DFT results

Task: estimate the AM05+U result for RbKZnTe (space group F4̄3m).
Answer: computed VBM–CBM gap 1.7 eV

Q: What does HSE give for LaCmBr₃Cl₃ (space group P6̄) (+3% uniaxial strain along [11-20])?
A: The computed VBM–CBM gap is 4.9 eV.

Q: What does HSE give for MnAu₃Ga (space group P2₁/m)?
A: The computed VBM–CBM gap is 0.0 eV.

Task: estimate the r²SCAN result for Hf5Ga2Si3 (space group R-3m).
Answer: computed VBM–CBM gap 0.0 eV

Task: estimate the B1WC result for LiNbO3-type ZnTiO3 (space group R3c) (+2.25% shear strain between [0001] and [1-100]).
Answer: computed VBM–CBM gap 4.4 eV
When unstrained ZnTiO3 (R-3) is measured, the band gap is 3.1 eV.

Q: What does B3PW91 give for C₆H₄ClN₃ (space group P1̄) (at 0.5 GPa)?
A: The computed VBM–CBM gap is 4.1 eV.

Task: estimate the HSE result for W₄Nb₃ReSn₄ (space group Amm2).
Answer: computed VBM–CBM gap 0.0 eV

Task: estimate the TM result for C6H14N2 (space group P21/c) (+2.25% biaxial strain in the (001) plane, other dimensions held).
Answer: computed VBM–CBM gap 4.4 eV

Task: estimate the HSE12s result for Mn4Pd3Ni (space group I4/mmm) (on the lattice of Mn4Co3Ni).
Answer: computed VBM–CBM gap 0.0 eV

Q: What does HSE give for BaHfV₂O₈ (space group P3̄m1)?
A: The computed VBM–CBM gap is 4.7 eV.

Task: estimate the GGA-PBEsol result for Nb₁₇O₄₇ (space group P2/m).
Answer: computed VBM–CBM gap 0.0 eV

Q: What does DD-PBE0 give for C₆H₁₀Br₂HgN₂S₄ (space group P1̄)?
A: The computed VBM–CBM gap is 5.2 eV.

Task: estimate the r²SCAN result for Mn (space group P63/mmc) (at 15 GPa).
Answer: computed VBM–CBM gap 0.0 eV
Measurements on Mn (phase not stated) at ambient pressure find a band gap of 0 eV (a metal, no gap).

Task: estimate the HSE12 result for Cr3C2 (space group Cmcm) (+2% biaxial strain in the (001) plane).
Answer: computed VBM–CBM gap 0.0 eV
Measurements on unstrained Cr3C2 (Pnma) find a band gap of 0 eV (metallic, no gap).

Q: What does HSE give for BaPb₂Te₃ (space group P3̄m1)?
A: The computed VBM–CBM gap is 1.8 eV.

Task: estimate the r2SCAN0 result for Cu2NbVO6 (space group R3) (-4.5% uniaxial strain along [0001], other dimensions held).
Answer: computed VBM–CBM gap 2.3 eV